We ran DFT (r2SCAN) on the S-S pair (S on Cu's site) in Cu (Fm-3m) (108-site supercell, 3.12 Å apart, on lattice sites 2.53 Å apart, sharing no host neighbours) and found that its change in the relaxation volume on pairing is 0.9 Å³, its largest displacement of a host atom is 0.08 Å, its Bader charge of S is -0.75 e, its shortest S-Cu distance is 2.31 Å and its displacement of S off the lattice site is 0.30 Å.

When interstitial O paired with F sitting off-centre in the Al vacancy in Al (Fm3̄m) (108-site supercell, 2.33 Å apart, sharing 2 host neighbours, F beside 3 Al, O beside 4 Al) is calculated with DFT (r2SCAN), the change in the relaxation volume on pairing is -0.6 Å³, the largest displacement of a host atom is 0.18 Å, the Bader charge of F is -1.02 e, the shortest F-Al distance is 1.89 Å, the displacement of F off the lattice site is 1.41 Å and the Bader charge of O is -1.83 e.